EAM (force field) run on CoAu₅ (Cmmm) (remark: not the ground state) finished: bulk modulus = 176 GPa
LDA run on Ga3Se3S (R-3m) finished: bulk modulus = 72 GPa
SevenNet-l3i5 (machine-learned potential) run on Hf₃Si₂ (P4/mbm) finished: bulk modulus = 140 GPa
SevenNet-l3i5 (machine-learned potential) run on CrMo₂C₂ (R3̄m) finished: bulk modulus = 303 GPa
HSE06 run on Cs₂PdF₆ (Fm3̄m), same cell size and shape as Fr₂PdF₆ finished: bulk modulus = 11 GPa
r²SCAN run on Pb₂LaTaO₆ (R3̄) finished: bulk modulus = 104 GPa
r²SCAN run on ordered W₀.₅Mo₀.₅Pt (Cmmm) finished: bulk modulus = 307 GPa
PET-OMat-S (machine-learned potential) run on Ni₆AlGaSi₄ (P6/mmm) finished: bulk modulus = 157 GPa
PBEsol run on ordered Al₀.₈Ga₀.₂N (I4̄) finished: bulk modulus = 199 GPa
PBEsol run on MoCo₅ (Cmmm), same cell size and shape as FeCo₅ finished: bulk modulus = 265 GPa
MACE-MPA-0 (machine-learned potential) run on Mg₃CoO₄ (Cmmm) finished: bulk modulus = 144 GPa
PBEsol run on HfPbO₄ (Cmmm) finished: bulk modulus = 177 GPa